Simulation summary

RPBE//r2SCAN+rVV10 gives a neutral C atom on N's site in clean (11$\bar{2}$0) AlN (slab area 1.07 nm² per cell) (remark: r2SCAN+rVV10 missed its lab check) a segregation energy from the fifth atomic layer to the top atomic layer (negative if favourable) of -0.85 eV, a segregation energy from the fifth atomic layer to the second atomic layer (negative if favourable) of -0.23 eV, a segregation energy from the fifth atomic layer to the third atomic layer (negative if favourable) of -0.04 eV and a segregation energy from the fifth atomic layer to the fourth atomic layer (negative if favourable) of -0.05 eV. rev-vdW-DF2//r2SCAN+rVV10 gives a neutral In atom on Al's site in clean (11$\bar{2}$0) AlN (slab area 1.07 nm² per cell) (remark: r2SCAN+rVV10 missed its lab check) a segregation energy from the fifth atomic layer to the top atomic layer (negative if favourable) of -0.82 eV, a segregation energy from the fifth atomic layer to the second atomic layer (negative if favourable) of -0.06 eV, a segregation energy from the fifth atomic layer to the third atomic layer (negative if favourable) of -0.10 eV and a segregation energy from the fifth atomic layer to the fourth atomic layer (negative if favourable) of 0.02 eV. r2SCAN+rVV10 gives a neutral Al atom on Ga's site in GaAs (111)A (clean, 2x2 reconstruction) (periodic surface cell, 1.66 nm²) (remark: this method missed its lab check) a segregation energy from the fifth atomic layer to the top atomic layer (negative if favourable) of 0.25 eV and a segregation energy from the fifth to the third atomic layer (negative if favorable) of -0.01 eV. r2SCAN+rVV10 predicts that a neutral Si atom on Al's site in clean (11$\bar{2}$0) AlN (slab area 1.07 nm² per cell) (remark: this method missed its lab check; the reference has a trapped carrier, so it depends on that one's depth) has a segregation energy from the fifth atomic layer to the top atomic layer (negative if favourable) of -1.54 eV, a segregation energy from the fifth atomic layer to the second atomic layer (negative if favourable) of -0.81 eV and a segregation energy from the fifth atomic layer to the third atomic layer (negative if favourable) of -0.48 eV.